According to HSE06+D3, BeGeF$_4$ [P2$_1$/m] has a static dielectric constant ε$_0$ of 18.0.
At the r²SCAN level, Ba2LuNbO6 [Fm-3m] shows a static dielectric constant ε$_0$ of 45.8.
At the PBEsol+U level, FeCl$_2$ [C2/m] (remark: relaxed again into space group R-3m) shows a static dielectric constant ε$_0$ of 6.0.
At the r²SCAN level, BaLa$_2$Th$_2$O$_8$ [R-3m] shows a static dielectric constant ε$_0$ of 26.3.
According to PBE+U, KCoIO$_6$ [P312] has a static dielectric constant ε$_0$ of 10.0.
At the r²SCAN level, MgW3N6 [P63/mmc] shows a static dielectric constant ε$_0$ of 13.4.
At the r2SCAN+rVV10 level, VO$_2$F [P2$_1$/c] shows a static dielectric constant ε$_0$ of 11.9.
According to r²SCAN, SrZn$_2$P$_2$ [P-3m1] has a static dielectric constant ε$_0$ of 16.9.
At the r²SCAN level, Si$_3$O$_5$F$_2$ [Ama2] shows a static dielectric constant ε$_0$ of 2.5.
At the r²SCAN level, Ra$_2$HfO$_4$ [I4/mmm] shows a static dielectric constant ε$_0$ of 27.7.
At the HSE06 level, Rb$_3$YCl$_6$ [R-3c] shows a static dielectric constant ε$_0$ of 6.2.
At the r²SCAN level, Rb$_2$Sr(O$_2$)$_2$ [I-42d] shows a static dielectric constant ε$_0$ of 6.5.
Measurements on SrHfO3 (Pnma) find a static permittivity of 31 (ceramic, at 1 MHz). At the r²SCAN level, orthorhombic perovskite SrHfO$_3$ [Pnma] shows a static dielectric constant ε$_0$ of 29.6.
At the r²SCAN level, PdGeF8 [C2] shows a static dielectric constant ε$_0$ of 6.4.
At the r²SCAN level, AgAl$_5$S$_8$ [F-43m] shows a static dielectric constant ε$_0$ of 10.8.
According to r²SCAN, CsCu$_3$Se$_2$ [P-3m1] has a static dielectric constant ε$_0$ of 6.7.
According to r2SCAN+rVV10, Tl2SiF6 [Fm-3m] has a static dielectric constant ε$_0$ of 10.5.
At the HSE06 level, LiAl(CO$_3$)$_2$ [R-3] shows a static dielectric constant ε$_0$ of 8.5.
According to r2SCAN+rVV10, CsBiO$_2$ [P2$_1$/c] has a static dielectric constant ε$_0$ of 19.5.
At the HSE06 level, LaB$_3$O$_6$ [R3] shows a static dielectric constant ε$_0$ of 13.4.
According to r²SCAN, SrB4O7 [C2] has a static dielectric constant ε$_0$ of 9.4.
As measured, KN3 (I4/mcm) has a static permittivity of 6.9. At the r²SCAN level, KN$_3$ [R-3m] shows a static dielectric constant ε$_0$ of 4.2.
According to r2SCAN+rVV10, Te$_2$SO$_7$ [Pmn2$_1$] has a static dielectric constant ε$_0$ of 14.8.
In the lab, ZrO2 (phase not stated) shows a static permittivity of 25. According to r²SCAN, polar orthorhombic ZrO$_2$ has a static dielectric constant ε$_0$ of 25.8.
According to HSE06, BiCdO2Cl [P21/m] has a static dielectric constant ε$_0$ of 15.6.
According to PBE+U+D3, NiRe$_2$O$_8$ [P-3m1] has a static dielectric constant ε$_0$ of 4.7.
According to HSE06, LiBO$_2$ [Pna2$_1$] has a static dielectric constant ε$_0$ of 6.8.
According to r²SCAN, NaAcO2 [I41/amd] has a static dielectric constant ε$_0$ of 15.1.
At the r²SCAN level, Li$_2$ZnSi$_4$ [I-4] shows a static dielectric constant ε$_0$ of 18.1.
Experiment gives TlI (Pm-3m) a static permittivity of 29.6 (cubic, 293 K, at 10 kHz). According to r2SCAN+rVV10, CsCl-type TlI has a static dielectric constant ε$_0$ of 40.6.
According to r2SCAN+rVV10, ThSeS [Pnma] has a static dielectric constant ε$_0$ of 24.2.